| formula | functional | remark | V-Si distance (new bond, first product) [Å] | MBO(V–Si) for the new bond in the first product | first product's Hirshfeld charge on vanadium [e] |
|---|---|---|---|---|---|
| gas-phase silylation reaction VOCl3 + SiH4 → VO(SiH3)Cl2 + HCl | ωB97X-D3(BJ) | a species has a lower, rearranged form | 2.45 | 0.90 | 0.38 |